Simulation summary

- InTi2Cl6 (C2/m, monoclinic): r2SCAN+U+rVV10 density 2.85 g/cm³, energy above competing phases 23 meV/atom
- KPt4Bi2 (R-3m, rhombohedral): r2SCAN+rVV10 density 12.79 g/cm³, energy above competing phases 39 meV/atom, cohesive energy 4.58 eV/atom, states at Fermi level 0.37 per eV per atom